Computed values

Calculations on the Mn₃Co₂ (001) surface (C2/c) (8.7 Å film) with optPBE-vdW (remark: doubtful) yield a net moment of 0.80 μB per atom.
With DFT-PBEsol, we obtain for BaOsBiO₆ (P312) a density of states within about 0.4 eV of the Fermi level of 0.403 states/eV per atom, a spin polarisation near the Fermi level of 37.68 % and a largest spin moment on one atom of 0.513 μB.